Computed values

According to DFT-r2SCAN, ScAuF4 (P4/mmm, #123) has a calculated electronic band gap of 1.25 eV.